Computed values

amorphous InGaZnO4 of low density (5.24 g/cm³), O atom (bonded to 1 In, 1 Ga and 1 Zn; 3.12 Å from the defect) at an O vacancy holding one H (charge -1; as H on metal; the missing O was bonded to 1 In and 2 Zn; nearest metals In at 1.7 Å, Zn at 1.8 Å, Zn at 1.9 Å, Zn at 2.5 Å and Zn at 3.2 Å) by r2SCAN (remark: such values missed their lab check; a learned potential made the glass; metals trap two of the electrons, and in HSE06 such forms are almost never as stable as charge +1) -> quadrupole coupling C_Q of ¹⁷O 4.70 MHz, field-gradient asymmetry η 0.20